Computed values

At the DFT-r2SCAN level, Hf2CuAl3 in R-3m shows a width of the photon-energy range with indefinite permittivity of 0.00 eV, a C*_ab of 2, a color coordinate L* of 76, a CIELAB a* of -1, a b* color value (+ yellow, − blue) of -1 and a lowest principal plasma energy of 3.72 eV.
According to DFT-r2SCAN, HfNiGa in P-62m has a width of the photon-energy range with indefinite permittivity of 0.47 eV, a C*_ab of 1, a color coordinate L* of 79, a CIELAB a* of -1, a b* color value (+ yellow, − blue) of 1 and a lowest principal plasma energy of 0.80 eV.
According to DFT-r2SCAN, ZrTiC in Imma has a width of the photon-energy range with indefinite permittivity of 0.00 eV, a C*_ab of 13, a color coordinate L* of 73, a CIELAB a* of 3, a b* color value (+ yellow, − blue) of 13 and a lowest principal plasma energy of 1.73 eV.
According to DFT-r2SCAN, TaNi2Rh in I4/mmm has a width of the photon-energy range with indefinite permittivity of 0.00 eV, a C*_ab of 2, a color coordinate L* of 80, a CIELAB a* of -2, a b* color value (+ yellow, − blue) of -2 and a lowest principal plasma energy of 3.22 eV.